DFT results

amorphous InGaZnO4 (a-InGaZnO4), O atom (bonded to 2 In, 1 Ga and 1 Zn; 3.10 Å from the defect) at interstitial H (charge -1; as H on metal; nearest metals In at 1.8 Å, In at 2.0 Å, Ga at 3.0 Å, Ga at 3.0 Å and In at 3.1 Å)
functional: LAK on r2SCAN geometries
remark: such values missed their lab check; a learned potential made the glass; usually not the lowest form at this charge; includes a lasting rearrangement of the glass
oxygen-17 quadrupolar coupling C_Q: -2.15 MHz